First-principles data

crystal	symmetry	system	theory	remark	result	experimental value
Hf₂TiSe₄Te₂	C2/m	isolated sheet, 2 layers	r2SCAN+D3(BJ)	-	work function 5.16 eV	-
Pt3Cu2	P-3m1	Li substituting for Cu, 1 in 14	r2SCAN meta-GGA	-	substitution energy E_sub -0.96 eV	-
Mg3Pt12Ge	P4/mmm	neutral Pt vacancy (site 3 of 5), 32-atom cell, from the pure elements	HSE06 hybrid DFT	doubtful: it includes the strain energy of another functional's geometry	E_f 1.91 eV	-
Ti₁₀Ga₃As₃	P6̄2m	-	r2SCAN meta-GGA	-	cell parameter a 7.544 Å; lattice constant c 5.191 Å	-
Hf₄N₃	R3m	-	revTPSS	-	DOS within ~0.4 eV of E_F 0.426 states/eV per atom	-
V₂FePt₆	P6̄2m	neutral Pt_V center, 27-atom cell	r2SCAN meta-GGA	not the ground state; doubtful	DOS within ~0.4 eV of E_F 0.744 states/eV per atom; degree of spin polarisation around E_F -12.90 %; net spin magnetic moment per cell 9.125 μ_B; maximum spin magnetic moment on a single atom 3.245 μ_B	-
MnNiN₂	I4̄2d	-	HSE06 hybrid DFT	doubtful: it includes the strain energy of another functional's geometry	ΔE_f 0.55 eV per atom	-
CsNiC₃N₃S₃	P2₁/c	-	HISS	-	theoretical widest band gap in the vicinity of the Fermi level 4.111 eV; theoretical HOMO-LUMO energy gap ΔE_HL 4.111 eV; maximum spin magnetic moment on a single atom 1.735 μ_B	-
LiFePO4	Cmcm	-	r2SCAN+rVV10	-	maximum spin magnetic moment on a single atom 3.531 μ_B	LiFePO4 (olivine, Pnma): ordered moment 3.8 μB (for Fe, neutron diffraction)
lanthanum vanadate(100) surface	P4/nbm	5.7 Å film	DFT (PBEsol)	-	E_vac − E_CBM 3.84 eV	-
Co₃Si	P6₃/mmc	Sb_Co center, 1 in 18	r2SCAN meta-GGA	-	cell parameter a 4.969 Å; lattice constant c 3.979 Å; mean dopant-site bond length (CN = 12) 2.556 Å; ΔV_atom/V_atom 4.544 %	-
ZrTiZnGa(100) surface	I4̄m2	6.2 Å film	r2SCAN+D3(BJ)-ATM	-	DOS within ~0.2 eV of E_F 0.993 states/eV per atom	-
Zr₆IrSn₂	P6̄2m	Pb_Sn center, 1 in 6	r2SCAN+SOC	-	DOS within ~0.4 eV of E_F 0.931 states/eV per atom	-
ferrous pyrophosphate	-	(010) slab, about 12 Å thick, with Sn for the outermost Fe	HSE06 hybrid DFT	-	theoretical E_g 3.28 eV	-
YNi2Ge	P63/mmc	(10-10) surface, 10.5 Å film	r2SCAN+rVV10	-	surface energy γ 2.21 J m-2	-
Au₂SnSb₂(0001) surface	R3̄m	8.0 Å film	r2SCAN meta-GGA	-	surface energy γ 0.68 J m-2	-
CsIBr2	R-3m	(10-10) surface, 14.8 Å film	DFT-LDA	doubtful: it includes the strain energy of another functional's geometry	surface energy γ 0.15 J m-2	-
Hf₂Ti₂VN₅	R3̄m	neutral Va_Ti center, 40-atom cell	DFT (PBEsol)	-	DOS within ~0.4 eV of E_F 0.390 states/eV per atom	-
Au₂AgZn	-	(110) slab, about 10 Å thick	DFT (PBEsol)	doubtful	work function 4.67 eV	-
Cd₂ZrO₄	P4₃22	-	r2SCAN meta-GGA	-	median energy of optical transitions 7.803 eV	-
CsVAs2S7	C2	-	DFT (PBEsol)	-	volume 26.5 Å³ per atom	-
AuAg₂S₂	I4/mmm	N_S center, 1 in 10	r2SCAN-L	doubtful: it includes the strain energy of another functional's geometry	substitution energy E_sub 3.20 eV	-
V₂MoFe	P4/mmm	neutral Mo_V center, 32-atom cell	r2SCAN meta-GGA	-	DOS within ~0.4 eV of E_F 0.798 states/eV per atom	-
NbW₂Mo₄	I4mm	-	PET-OMAD-S (machine-learned potential)	-	bulk modulus 252 GPa	-